{"formula": "BaSrHf2O6", "sg": "Fm-3m, cubic", "xc": "PBE", "energy per atom referenced to the P4/mmm-ordered phase with 33% unlike pairs [meV/atom]": 3.052}